DFT results

According to RPBE-D3//r2SCAN+rVV10, adsorbed ClF$_3$ on rutile SnO$_2$(110) after fluorination to 4.7 terminal plus 4.7 bridging F per nm² (coverage 0.78 per nm², intact) (remark: not checked against measurements; depends on the slab's thickness) has a binding energy to the surface (negative if bound) of 0.01 eV. According to PBEsol on rescaled r2SCAN geometries (VASP), titanium on a boron site at a coherent twin boundary (CTB) on (111) in BAs (space group F$\bar{4}$3m) (a rotation twin, charge +1, relative to its site in the bulk on the polar fault's lower-energy side) (remark: not checked against measurements; uncertain by about 0.005 eV from the potential step across the fault) has a site energy at 1.1 Å from the fault center toward the anion face (hexagonal stacking) of 0.125 eV and a relative energy of the site with local cubic stacking 1.7 Å from the fault midplane on the cation-face side of -0.238 eV. At the r2SCAN on r2SCAN+rVV10 geometries level, a Hf atom (bonded to 4 F, and to 2 O of the surface) of intact adsorbed HfF4 on OSiMe3- and OH-terminated amorphous SiO$_2$ (2.1 and 2.1 per nm², respectively) (coverage 0.69 per nm²) (remark: one small patch, and a learned potential made the glass; the surface is metastable, as it has a lower form) shows a ground-state partial charge on Hf from Bader analysis of 2.74 e, a Bader charge of Hf with the core hole (hole charge included) of 3.00 e and an adsorbate Bader electron gain in the core-hole state (overstates charge transfer) of 0.19. According to LAK on r2SCAN geometries, an O atom (bonded to 3 In and 1 Ga at 2.00 to 2.45 Å) in indium gallium oxide (amorphous, 2 In per 1 Ga) (defect-free, quenched sample 3) (remark: such values missed their lab check; a learned potential made the glass) has a NQCC C_Q for ¹⁷O of 0.99 MHz. According to LAK on r2SCAN geometries, an O atom (bonded to 2 In and 2 Zn; 2.87 Å from the defect) at an O vacancy holding two H (charge 0; as two H on metals; the missing O was bonded to 2 In and 2 Zn; nearest metals Zn at 2.1 Å, Zn at 2.1 Å, In at 2.2 Å, In at 2.8 Å and Zn at 3.2 Å) in indium zinc oxide (amorphous, 1 In per 5 Zn) (remark: such values missed their lab check; a learned potential made the glass) has a NQCC C_Q for ¹⁷O of 2.60 MHz. At the r2SCAN with HSE06 band edges level, an interstitial gold atom in hexagonal GeO$_2$ (remark: a lower state may be missing; spin-orbit coupling matters here, and is left out; less sure for a partly filled d or f shell; an unsure finite-size correction; the host's gap may be too narrow) shows a charge-state transition level (+2/+1) referenced to the VBM of 1.43 eV and a charge-state transition level (+2/+1) under the CBM of 4.05 eV. At the r2SCAN on r2SCAN+rVV10 geometries level, a C atom (bonded to 2 O and C) of intact adsorbed acetic acid on clean Cu$_2$O(111) surface (coverage 0.81 per nm²) (remark: another termination may be more stable; the surface is metastable, as it has a lower form; includes a rearrangement of the slab) shows a ground-state partial charge on C from Bader analysis of 1.60 e. According to PBE0-D3(BJ)/SMD//B3LYP-D4, aqueous Si–Si bond cleavage in Si(SiH$_3$)$_2$F-SiH$_3$ (a cluster model of silicon) by H2O with the assistance of NH$_3$ (3 further explicit waters, etchant at 1 mol/L, an alternative to the lowest path found, associative path) (remark: this method missed its lab check) has an effective activation Gibbs energy at 25 °C (maximum rise above the lowest preceding minimum, reactants included) of 59.4 kJ/mol. At the rev-vdW-DF2 level, the Ta adatom on C-precovered, Al-terminated Al$_3$Ta(110) (8.6 C/nm²) (1.4 nm² cell) (remark: the surface itself rearranges; an adsorbed atom has sunk below the surface; the layer has a lower arrangement that the search missed; may include a further rebuilding of the surface) shows a minimum adsorbate–surface Ta–Al distance of 2.75 Å and a shortest Ta_ads–Ta_surf distance of 2.75 Å. At the PBE0-D3(BJ)/SMD//B3LYP-D4 level, acid hydrolysis of the Ge–O bond in the GeO$_2$ cluster model Ge(OH)$_3$-OGe(OH)$_3$ by aqueous H$_3$O⁺ (1 further explicit water, etchant at 1 mol/L, associative path) (remark: this method missed its lab check; with so few waters the barrier may be far off) shows an effective activation Gibbs energy at 25 °C (maximum rise above the lowest preceding minimum, reactants included) of 51.5 kJ/mol and a log10 of the Eyring rate constant per bond (s⁻¹) at 25 °C and 1 M etchant of 3.8. According to DFT (PBEsol), the solute Pb on the (111) surface of Cu (space group Fm-3m) (unreconstructed, with the B step (close-packed, with a triangular microfacet), on the vicinal (332) surface with terraces 11.7 Å wide, one Pb per 7.6 Å of step, with Pb in place of a step-edge Cu atom) has a vertical position with respect to the bulk-terminated step edge (positive upward) of 0.42 Å, a lateral distance from the unrelaxed step edge (positive towards the lower terrace) of 0.25 Å and a closest Pb-Cu contact of 2.65 Å. At the r2SCAN+rVV10 level, the band of the antisymmetric Hf-O stretch of O bonded to two Hf and Mo (mixed with the skeletal bend at Mo bonded to Cl and five O; skeletal bend at Hf bonded to seven O; one mode per cell) at the reacting site after the step O-H* + MoO2Cl2 → O-MoO2Cl* + HCl on hydroxylated m-HfO$_2$(001) with 7.6 bridging OH/nm² (1.1 nm² cell) (remark: the product may have lower forms) shows an average interatomic distance in the bonds that stretch of 2.047 Å and a longitudinal interatomic force constant (Cartesian IFC) of the bond of 7.8 eV/Å². At the r2SCAN on r2SCAN+rVV10 geometries level, an unsupported (101) nanosheet comprising 6 cationic layers of t-Hf$_{0.5}$Zr$_{0.5}$O$_2$ (P42/nmc) (indexed on a 3.6 × 3.6 × 5.2 Å cell, Hf and Zr in alternate planes, bare, doped with 1 Ce for Hf per 45 Å² cell, dopants in the second cation layer) (remark: not checked against measurements) shows a Ce solution energy with fluorite CeO$_2$ as the Ce source and monoclinic HfO$_2$ as the sink of 0.316 eV per Ce and a dopant-induced shift in the vacuum-level step ΔE$_{vac}$ (dopant side minus far side) of -0.03 eV. At the r2SCAN meta-GGA level, a defect pair of a silicon dopant on an yttrium site and a silicon dopant on an yttrium site in cubic Y$_2$O$_3$ (charge +2, C1 symmetry) shows a Si–O separation averaged over 4 neighbouring O atoms around the defect's other Si atom of 1.682 Å, a ⟨d(Si–O)⟩ over 4 O neighbors of one of the defect's two Si atoms of 1.681 Å and a net spin magnetic moment of 0 μ_B. According to r2SCAN meta-GGA, a Ga atom (bonded to 4 O; 3.72 Å from the defect) at an O vacancy (charge +2; the missing O was bonded to 2 In and 1 Zn; nearest metals Zn at 1.7 Å, In at 2.5 Å, In at 2.6 Å, In at 3.4 Å and In at 3.5 Å) in amorphous In-Ga-Zn oxide (In:Ga:Zn = 10:1:1) (remark: such values missed their lab check; a learned potential made the glass) has a C_Q(⁷¹Ga) of 14.0 MHz and an electric-field-gradient (EFG) asymmetry η of 0.56. At the DFT (PBEsol) level, transgranular (lattice) diffusion of Mg in fcc Ir (remark: the same calculation in r2SCAN missed its lab check) shows a Mg_Ir–V_Ir pair migration barrier of 2.75 eV.